[DFT (r2SCAN)] La2CuAlS5 (space group Cmc21) (remark: signs depend on the cell's orientation): second-order nonlinear coefficient d31 = 7.23 pm/V, second-order nonlinear coefficient d32 = 5.06 pm/V, second-order nonlinear coefficient d33 = 1.30 pm/V